Calculated properties

| formula | space group | system | theory | volume [Å³/atom] |
|---|---|---|---|---|
| In₃Os | No. 136 | - | HISS | 22.3 |
| MnPb2 | I4/mcm | - | MACE-MPA-0 (machine-learned potential) | 24.5 |
| Sn₃PdBa | No. 42 | - | DFT-PBEsol | 26.5 |
| Y2NiZnSi2 | Pmm2 | at 2.5 GPa | DFT (r2SCAN) | 18.5 |